{"formula": "rutile O2Sn", "sg": "P4_2/mnm", "case": "N_O, charge +3, spin 1, about C1 symmetry, nucleus: Sn with 5 O at 1.97 to 2.07 Å, 2.56 Å from the atom with the most spin", "xc": "r2SCAN on HSE06 geometries", "remark": "this charge is never the stable one; the isotropic part lacks core polarization", "a_iso(¹¹⁹Sn) [MHz]": 68.3, "anisotropic part (A∥ − a)/2 of the ¹¹⁹Sn hyperfine interaction [MHz]": -5.30}
{"formula": "CH2OH adsorbed on Ir(111) precovered with 13.6 F per nm²", "case": "1.03 nm² cell", "xc": "optB88-vdW//rev-vdW-DF2", "remark": "the same calculation in rev-vdW-DF2 missed its lab check on clean surfaces", "ΔE_form with CH4, H2O and H2 gases as the energy reference [eV]": -0.37, "ΔE_ads relative to the clean surface (positive = weaker adsorption) [eV]": -1.10}
{"formula": "a-ZrO2 on a-Al2O3", "case": "Al atom (bonded to 5 O at 1.78 to 1.97 Å; 1.7 Å from the defect's centre; 3.0 Å into the amorphous Al2O3 from the interface) at an O vacancy (charge +2; 3.1 Å into the amorphous Al2O3 from the interface) in a stack", "xc": "r2SCAN ΔSCF on HSE06 geometries", "remark": "atoms' shifts narrowly missed their lab check; one small model of the interface; includes a wider rearrangement of the stack; atoms move off their sites; the defect has rebonded away from its first site; the frozen core made Al's shifts 12% off in test molecules", "Al 2p core-level shift (CLS) referenced to the same atom in the defect-free cell [eV]": 1.10}
{"formula": "elementary step CH3CH(CH3)NC(CH3)NC(CH2)CH2* + O* → CH3C(CH3)NC(CH3)NC(CH2)CH2* + OH* on Cu(111)", "xc": "optB88-vdW//rev-vdW-DF2", "remark": "not checked against measurements", "reaction energy relative to isolated adsorbed species, without coadsorbate interactions [eV]": 0.12}